Simulation summary

| formula | case | theory | remark | result |
|---|---|---|---|---|
| aqueous-phase rupture of the Si–O linkage by the HF/H3O⁺ pair in tin silicate modeled as the cluster Si(OH)3-OSn(OH)3 | explicit solvation by 3 extra waters, 1 molar etchant in preassociated form, associative channel | ωB97M-V/C-PCM//B3LYP-D4 | this method missed its lab check; the change with temperature is unreliable; the metal has fewer neighbors than in many solids, so may react far more easily than its film; the metal may hold too few waters; forms with a further bridge, which can be much lower, were left out | common logarithm of the transition-state theory (TST) rate per bond per second with 1 molar pre-associated etchant at 80 °C 4.7 |
| water attack facilitated by H3PO4(aq) on the SiN_x model cluster Si(NH2)3-NHSi(OH)3 with rupture of the Si–N bond | 1 M etchant, 3 more waters treated explicitly, associative channel | r2SCAN-D4/SMD//B3LYP-D4 | this method missed its lab check; the change with temperature is unreliable; probably overstates the barrier, as another protonated group would leave first; another path, with a much lower barrier, may be taken instead; ωB97M-V's Si-N barriers are far below those from measured etch rates | lg(k/s⁻¹) per bond from Eyring theory at 80 °C and c(etchant) = 1 mol/L -0.1; lg(k/s⁻¹) per bond from Eyring theory at 160 °C and c(etchant) = 1 mol/L 2.5 |
| HF2⁻-induced Si–Si cleavage of SiH(OH)2-SiH3 in water (cluster model for Si) | 1 M etchant, 3 more waters treated explicitly, associative channel | r2SCAN-D4/SMD//B3LYP-D4 | this method missed its lab check; the change with temperature is unreliable | lg(k/s⁻¹) per bond from Eyring theory at 80 °C and c(etchant) = 1 mol/L 4.2 |
| the aqueous cleavage of the Si-Cl bond of Si(SiH3)3-Cl (a cluster model of silicon after a halogen's etch) by water (helped by NH4⁺) | 3 further explicit waters, etchant at 1 mol/L, direct path with no adduct | r2SCAN-D4/SMD//B3LYP-D4 | this method missed its lab check; the change with temperature is unreliable | lg(k/s⁻¹) per bond from Eyring theory at 80 °C and c(etchant) = 1 mol/L 4.7 |
| Si-N cleavage in SiH(NH2)2-NHSiH3 (cluster model of H-rich nitride or polysilazane, water as reactant and solvent) | in neat water with 3 additional explicit waters, associative route | r2SCAN-D4/SMD//B3LYP-D4 | this method missed its lab check; the change with temperature is unreliable; ωB97M-V's Si-N barriers are far below those from measured etch rates | log10 of the Eyring rate constant per bond (s⁻¹) in pure water at 80 °C 2.3; log10 of the Eyring rate constant per bond (s⁻¹) in pure water at 160 °C 2.8 |
| the aqueous cleavage of the Si-Cl bond of Si(SiH3)3-Cl (a cluster model of silicon after a halogen's etch) by F⁻ | 3 further explicit waters, etchant at 1 mol/L, associative path | r2SCAN-D4/SMD//B3LYP-D4 | this method missed its lab check; the change with temperature is unreliable; rough, as its top isn't a saddle | lg(k/s⁻¹) per bond from Eyring theory at 80 °C and c(etchant) = 1 mol/L 6.4 |
| aqueous cleavage of the Si-F bond of Si(OH)3-F by water (helped by NH4⁺) | 1 M etchant, 3 more waters treated explicitly, associative channel | PBE0-D3(BJ)/SMD//B3LYP-D4 | this method missed its lab check; the change with temperature is unreliable | lg(k/s⁻¹) per bond from Eyring theory at 80 °C and c(etchant) = 1 mol/L 0.4 |
| aqueous Si-Ge scission with HF2⁻ as the etching species (Si(GeH3)2F-GeH3 cluster for SiGe) | 1 M etchant, 3 more waters treated explicitly, associative channel | PBE0-D3(BJ)/SMD//B3LYP-D4 | this method missed its lab check; the change with temperature is unreliable; rough, as its top isn't a saddle; ωB97M-V's barriers for Ge and SiGe are far above those from measured etch rates | lg(k/s⁻¹) per bond from Eyring theory at 80 °C and c(etchant) = 1 mol/L 0.2 |
| aqueous-phase rupture of the Ta–O linkage in TaO(OH)2-OTaO(OH)2, a cluster mimicking Ta2O5, by a pair of HF molecules | 1 M pre-complexed etchant, +3 explicit H2O, new metal-ligand bond forms first | PBE0-D3(BJ)/SMD//B3LYP-D4 | this method missed its lab check; the change with temperature is unreliable; the metal has fewer neighbors than in many solids, so may react far more easily than its film; the metal may hold too few waters; ωB97M-V's barriers on metals are below measured ones; forms with a further bridge, which can be much lower, were left out | common logarithm of the transition-state theory (TST) rate per bond per second with 1 molar pre-associated etchant at 80 °C 2.6 |
| Ge–Si bond oxidation by peracetic acid in water (Ge(OH)3–SiH3 cluster model of SiGe) | extra explicit H2O: 3, etchant: 1 mol/L, reaction type: multistep oxidation | PBE0-D3(BJ)/SMD//B3LYP-D4 | this method missed its lab check; the change with temperature is unreliable; ωB97M-V's barriers for Ge and SiGe are far above those from measured etch rates | lg(k/s⁻¹) per bond from Eyring theory at 80 °C and c(etchant) = 1 mol/L 0.8 |
| the aqueous cleavage of the Si-C bond of Si(OH)3-CH2CH2SiH3 (a cluster model of SiC or SiCO) by HF | 3 further explicit waters, etchant at 1 mol/L, associative path | PBE0-D3(BJ)/SMD//B3LYP-D4 | this method missed its lab check; the change with temperature is unreliable | lg(k/s⁻¹) per bond from Eyring theory at 80 °C and c(etchant) = 1 mol/L -12.8 |
| aqueous SiCl2(OH)-Cl + F⁻ reaction (Si–Cl scission) | 1 M etchant, 3 more waters treated explicitly, associative channel | DLPNO-CCSD(T)/CBS//B3LYP-D4 plus ωB97M-V/SMD solvation | this method missed its lab check; the change with temperature is unreliable | lg(k/s⁻¹) per bond from Eyring theory at 80 °C and c(etchant) = 1 mol/L 5.4 |
| the aqueous cleavage of the Si-N bond of Si(OH)3-N(SiH3)2 (a cluster model of silicon nitride) by H2PO4⁻ | 3 further explicit waters, etchant at 1 mol/L, associative path | ωB97M-V/C-PCM//B3LYP-D4 | this method missed its lab check; the change with temperature is unreliable; ωB97M-V's Si-N barriers are far below those from measured etch rates | lg(k/s⁻¹) per bond from Eyring theory at 80 °C and c(etchant) = 1 mol/L 1.7; lg(k/s⁻¹) per bond from Eyring theory at 160 °C and c(etchant) = 1 mol/L 1.8 |
| aqueous cleavage of the Si-O bond of Si(OH)2-O in the ring Si(OH)2O(SiH2O) (a cluster model of strained SiO2) by acid hydrolysis with H3O⁺ | 1 M etchant, 3 more waters treated explicitly, associative channel | r2SCAN-D4/SMD//B3LYP-D4 | this method missed its lab check; the change with temperature is unreliable; probably too high, as the hydronium must stay beside the bond | lg(k/s⁻¹) per bond from Eyring theory at 80 °C and c(etchant) = 1 mol/L 4.5; lg(k/s⁻¹) per bond from Eyring theory at 160 °C and c(etchant) = 1 mol/L 4.3 |
| aqueous cleavage of the Si-H bond of Si(OSiH3)3-H (a cluster model of silicon's native oxide) by water (helped by H3PO4) | 1 M etchant, 3 more waters treated explicitly, associative channel | LC-ωPBE-D3(BJ)/SMD//B3LYP-D4 | this method missed its lab check; the change with temperature is unreliable | lg(k/s⁻¹) per bond from Eyring theory at 80 °C and c(etchant) = 1 mol/L -4.9; lg(k/s⁻¹) per bond from Eyring theory at 160 °C and c(etchant) = 1 mol/L -3.6 |
| H3O⁺-assisted cleavage of the Sc–O bond by HF in water for the ScF2(H2O)-OSc(OH)2(H2O) cluster model of Sc2O3 | 1 M pre-complexed etchant, +3 explicit H2O, new metal-ligand bond forms first | PBE0-D3(BJ)/SMD//B3LYP-D4 | this method missed its lab check; the change with temperature is unreliable; the metal has fewer neighbors than in many solids, so may react far more easily than its film; the metal may hold too few waters; ωB97M-V's barriers on metals are below measured ones; forms with a further bridge, which can be much lower, were left out | common logarithm of the transition-state theory (TST) rate per bond per second with 1 molar pre-associated etchant at 80 °C 7.0 |
| aqueous cleavage of the Si-O bond of Si(OH)2-O in the ring Si(OH)2O(Si(OH)2O)3 (a cluster model of SiO2) by OH⁻ | 1 M etchant, 3 more waters treated explicitly, associative channel | ωB97M-V/C-PCM//B3LYP-D4 | this method missed its lab check; the change with temperature is unreliable | lg(k/s⁻¹) per bond from Eyring theory at 80 °C and c(etchant) = 1 mol/L 5.5 |
| the aqueous cleavage of the Mo-O bond of MoO2(OH)-OMoO2OH (a cluster model of MoO3) by HF | 3 further explicit waters, etchant at 1 mol/L, a path on which the metal first binds the new group | LC-ωPBE-D3(BJ)/SMD//B3LYP-D4 | this method missed its lab check; the change with temperature is unreliable; the metal has fewer neighbors than in many solids, so may react far more easily than its film; the metal may hold too few waters; ωB97M-V's barriers on metals are below measured ones; forms with a further bridge, which can be much lower, were left out | lg(k/s⁻¹) per bond from Eyring theory at 80 °C and c(etchant) = 1 mol/L 3.6 |
| the aqueous cleavage of the Si-N bond of Si(NH2)(OH)2-NH2 (a cluster model of silicon nitride) by HF | 3 further explicit waters, etchant at 1 mol/L, associative path | LC-ωPBE-D3(BJ)/SMD//B3LYP-D4 | this method missed its lab check; the change with temperature is unreliable; ωB97M-V's Si-N barriers are far below those from measured etch rates | lg(k/s⁻¹) per bond from Eyring theory at 80 °C and c(etchant) = 1 mol/L 8.6 |
| the aqueous cleavage of the Si-O bond of Si(NHSiH3)(OSiH3)(OH)-OSiH3 (a cluster model of silicon oxynitride) by water | 3 further explicit waters, in pure water, associative path | PBE0-D3(BJ)/SMD//B3LYP-D4 | this method missed its lab check; the change with temperature is unreliable | log10 of the Eyring rate constant per bond (s⁻¹) in pure water at 80 °C -0.1; log10 of the Eyring rate constant per bond (s⁻¹) in pure water at 160 °C 0.4 |
| aqueous cleavage of the Si-O bond of Si(OH)-O at a corner of the cage Si4O6, whose other corners bear H (a cluster model of SiO2) by HF with H3O⁺ | explicit solvation by 3 extra waters, 1 molar etchant in preassociated form, associative channel | ωB97M-V/C-PCM//B3LYP-D4 | this method missed its lab check; the change with temperature is unreliable | common logarithm of the transition-state theory (TST) rate per bond per second with 1 molar pre-associated etchant at 80 °C 1.7 |
| oxidation of the Si-Si bond in the silicon cluster model Si(SiH3)(OH)2-SiH3 by H2O2 in aqueous solution | extra explicit H2O: 3, etchant: 1 mol/L, reaction type: multistep oxidation | DLPNO-CCSD(T)/CBS//B3LYP-D4 plus ωB97M-V/SMD solvation | this method missed its lab check; the change with temperature is unreliable | lg(k/s⁻¹) per bond from Eyring theory at 80 °C and c(etchant) = 1 mol/L -2.7 |
| aqueous cleavage of the Si-F bond of Si(OSiH3)(OH)2-F (a cluster model of fluorinated SiO2) by acid hydrolysis with H3O⁺ | 1 M etchant, 3 more waters treated explicitly, associative channel | r2SCAN-D4/SMD//B3LYP-D4 | this method missed its lab check; the change with temperature is unreliable; probably too high, as the hydronium must stay beside the bond | lg(k/s⁻¹) per bond from Eyring theory at 80 °C and c(etchant) = 1 mol/L -2.6; lg(k/s⁻¹) per bond from Eyring theory at 160 °C and c(etchant) = 1 mol/L -1.7 |
| aqueous cleavage of the Si-O bond of Si(CH3)2-O in the ring Si(CH3)2O(SiH2O)2 (a cluster model of a low-k organosilicate) by water (helped by H3PO4) | with 3 extra water molecules treated explicitly, 1 mol L⁻¹ etchant, direct pathway involving no adduct | r2SCAN-D4/SMD//B3LYP-D4 | this method missed its lab check; the change with temperature is unreliable | lg(k/s⁻¹) per bond from Eyring theory at 80 °C and c(etchant) = 1 mol/L -2.1; lg(k/s⁻¹) per bond from Eyring theory at 160 °C and c(etchant) = 1 mol/L -1.2 |
| aqueous cleavage of the Si-O bond of SiF3-OSO2OH (a cluster model of SiO2 in sulfuric acid) by HF | 1 M etchant, 3 more waters treated explicitly, associative channel | ωB97M-V/C-PCM//B3LYP-D4 | this method missed its lab check; the change with temperature is unreliable | lg(k/s⁻¹) per bond from Eyring theory at 80 °C and c(etchant) = 1 mol/L 8.4 |
| wet-etch step in which aqueous F⁻ breaks the Si-O bond of the SiO2 cluster model Si(OSiH3)2(OH)-OSiH3 | 1 M etchant, 3 more waters treated explicitly, associative channel | LC-ωPBE-D3(BJ)/SMD//B3LYP-D4 | this method missed its lab check; the change with temperature is unreliable | lg(k/s⁻¹) per bond from Eyring theory at 80 °C and c(etchant) = 1 mol/L -1.6 |
| aqueous cleavage of the Si-O bond of Si(CH3)3-OSi(OH)3 (a cluster model of a silylated oxide or low-k film) by water (helped by ethylenediamine) | 1 M etchant, 3 more waters treated explicitly, associative channel | PBE0-D3(BJ)/SMD//B3LYP-D4 | this method missed its lab check; the change with temperature is unreliable | lg(k/s⁻¹) per bond from Eyring theory at 80 °C and c(etchant) = 1 mol/L -2.0 |
| Si-Si scission by F⁻(aq) (Si model cluster: SiH2(OH)-Si(SiH3)3) | 1 M etchant, 3 more waters treated explicitly, associative channel | PBE0-D3(BJ)/SMD//B3LYP-D4 | this method missed its lab check; the change with temperature is unreliable; B3LYP-D4 and ωB97M-V disagree, so the saddle may be misplaced | lg(k/s⁻¹) per bond from Eyring theory at 80 °C and c(etchant) = 1 mol/L 4.4 |
| the aqueous cleavage of the Al-N bond of Al(OH)2(H2O)-NHAl(OH)2(H2O) (a cluster model of AlN) by acid hydrolysis with H3O⁺ | 3 further explicit waters, etchant at 1 mol/L, hydrolysis | LC-ωPBE-D3(BJ)/SMD//B3LYP-D4 | this method missed its lab check; the change with temperature is unreliable; the metal has fewer neighbors than in many solids, so may react far more easily than its film; the metal may hold too few waters; ωB97M-V's barriers on metals are below measured ones; forms with a further bridge, which can be much lower, were left out | lg(k/s⁻¹) per bond from Eyring theory at 80 °C and c(etchant) = 1 mol/L 3.4; lg(k/s⁻¹) per bond from Eyring theory at 160 °C and c(etchant) = 1 mol/L 4.5 |
| the aqueous cleavage of the Si-O bond of SiF3-OB(OH)2 (a cluster model of borosilicate glass) by HF with H3O⁺ | 3 further explicit waters, etchant at 1 mol/L, its parts already together, associative path | ωB97M-V/C-PCM//B3LYP-D4 | this method missed its lab check; the change with temperature is unreliable | common logarithm of the transition-state theory (TST) rate per bond per second with 1 molar pre-associated etchant at 80 °C 1.1 |
| the aqueous oxidation of the Ge-Si bond of Ge(OH)3-SiH3 (a cluster model of SiGe) by H2O2 | 3 further explicit waters, etchant at 1 mol/L, multistep oxidation | ωB97M-V/C-PCM//B3LYP-D4 | this method missed its lab check; the change with temperature is unreliable; ωB97M-V's barriers for Ge and SiGe are far above those from measured etch rates | lg(k/s⁻¹) per bond from Eyring theory at 80 °C and c(etchant) = 1 mol/L -2.4 |
| peracetic acid oxidation of the Si–H bond of the Si model cluster Si(SiH3)(OH)2–H in aqueous solution | extra explicit H2O: 3, etchant: 1 mol/L, reaction type: multistep oxidation | LC-ωPBE-D3(BJ)/SMD//B3LYP-D4 | this method missed its lab check; the change with temperature is unreliable | lg(k/s⁻¹) per bond from Eyring theory at 80 °C and c(etchant) = 1 mol/L -6.5 |